Calculated properties

[r²SCAN] ordered MgSe0.75S0.25 in P-43m: incompressibility = 53 GPa
[HSE03] R-niobium pentoxide(0 1 0), 3.8 Å film: electron affinity χ = 3.6 eV [experiment: Nb2O5 (phase not stated): electron affinity 4.33 eV]
[rev-vdW-DF2] cubic BaMoO3, sodium substitutional on barium, 25% Na: DOS within ~0.4 eV of E_F = 0.346 states/eV per atom
[HSE] AgNCO in R-3: a = 16.11 Å, c = 5.762 Å [experiment: a = 15.427, c = 5.726 Å (trigonal, single crystal, X-ray diffraction)]
[LDA] Ti4Ir3 in P-1: DOS within ~0.4 eV of E_F = 0.847 states/eV per atom
[GGA-PBEsol] NpOSe(1 0 0) in P4/nmm, 3.8 Å film (remark: doubtful): workfunction = 4.8 eV
[rev-vdW-DF2] Ba6PtS5 in C2/m (remark: doubtful): electron effective mass m* = 1.13 m_0
[r²SCAN] Pt-Ni-Sn compound PtNi2Sn4 in R-3m, (10-11) surface plane, 10.7 Å film: calculated energy band gap = 0.0 eV
[HSE] Mn-Fe-Ni compound MnFeNi2 in R3m (remark: doubtful: the result may owe much to the strain of another method's geometry): DOS within ~0.2 eV of E_F = 0.308 states/eV per atom, spin polarisation in the vicinity of the Fermi level = -35.57 %, maximum local spin moment = 3.502 μB
[PET-MAD-S 1.6 (machine-learned potential)] CaNiN in P42/mmc, C substituting for N, 1 in 8: substitutional energy = 2.0 eV
[r²SCAN] vanadium tin oxide (VSnO4) in I4_1md, (1 1 0) surface plane, 4.6 Å film: surface energy = 1.1 J/m²
[HSE12] SmH2 in Fm-3m: maximum local spin moment = 5.606 μB
[r²SCAN] thallium indium bismuth bromide (Tl2InBiBr6) in R3, iodine substitutional on bromine (site 2 of 2), 1 in 18: substitutional energy = 0.4 eV
[BEEF-vdW] RhCo2Ni3Al6 in Amm2, neutral Rh-on-Co antisite (site 1 of 2), 24-atom cell, from the pure elements (remark: doubtful: it includes the strain energy of another functional's geometry): formation energy E_f = -0.7 eV
[r2SCAN+rVV10+SOC] V3Ga2C in P4132: calculated energy of the lowest unoccupied state relative to the highest occupied state = 0.000 eV
[PET-OMat-S (machine-learned potential)] Ti5Rh4Pt in P4/mmm, (101) surface, 5.7 Å film: surface energy = 2.0 J/m²
[N12] VSbO5 in C2/c, neutral Cu interstitial, 28-atom cell, from the pure elements (remark: doubtful: it includes the strain energy of another functional's geometry): formation energy E_f = 0.3 eV
[HSE] ordered PbS0.5Se0.5(1 1 0) in I4_1/amd, 8.5 Å film: mean distance to the closest neighbouring atom = 2.757 Å, height difference between the highest and lowest nuclei in the film = 6.515 Å, minimum nearest-neighbour distance = 2.721 Å
[SevenNet-0 (machine-learned potential)] Ba2PtSi in R3m, (11-20) surface, 8.6 Å film: surface energy = 0.3 J/m²
[PET-OMat-S (machine-learned potential)] K2Sb2STe3 in P1: incompressibility = 11 GPa
[GGA-PBEsol] C15b-type YbCu4In, neutral ytterbium-site vacancy, 24-atom cell (remark: doubtful: the average over energy may be far from the value at the Fermi level itself, and can even change the other way): DOS within ~0.4 eV of E_F = 1.553 states/eV per atom
[SCAN+rVV10] strontium cadmium oxide (Sr2CdO3) in P-3m1, (10-10) surface plane, 15.4 Å film (remark: doubtful: the cells may differ in a second way, such as a distortion that only some of them made, so their differences needn't come from the stated change): calculated energy band gap = 1.7 eV
[r2SCAN+rVV10] NbRh2Al in P4/mmm: calculated energy band gap = 0.0 eV
[GGA-PBEsol] quartz (silica) in P3_221, (0001) surface plane, 9.1 Å film: surface energy = 2.4 J/m² [experiment: SiO2 (quartz, P3121): mean surface energy 0.78 J/m² (powder)]
[r2SCAN+D3(BJ)] Ba2CaRuO6 in Fm-3m (remark: not the ground state): DOS within ~0.4 eV of E_F = 0.336 states/eV per atom, spin polarisation in the vicinity of the Fermi level = 97.42 %, maximum local spin moment = 1.198 μB
[SOGGA] Pd-In compound Pd3In7 in Im-3m, tantalum substitutional on indium (7-fold site), 1 in 28: DOS within ~0.4 eV of E_F = 0.304 states/eV per atom
[r²SCAN] Ca-Ga-Al compound Ca2Ga2Al5 in P4/mmm: a = 4.174 Å, c = 10.19 Å
[rMS-RPBEl] FrAsSe3 in P21, (100) surface, 19.8 Å film: electron affinity χ = 2.9 eV
[vdW-DF2] thallium gold iodide (TlAuI6) in C2/m, (1 1 0) surface plane, 12.9 Å film: electron affinity χ = 5.2 eV
[MACE-MPA-0 (machine-learned potential)] HfMoFe4 in F-43m, Ti substituting for Hf, 1 in 4: substitutional energy = -0.1 eV
[r2SCAN+SOC] Y7LuC3N in R3m (remark: doubtful: it includes the strain energy of another functional's geometry): Y8C3N–Lu8C3N mixing energy (R-3m endmembers as reference) = 0.242 meV/atom
[WC] rubidium silver cobalt chloride (Rb2AgCoCl6) in P-3m1: G_H = 5.67 GPa, E_VRH = 14.81 GPa, elastic constant C11 = 29.35 GPa, elastic constant C12 = 8.34 GPa, elastic constant C13 = 1.57 GPa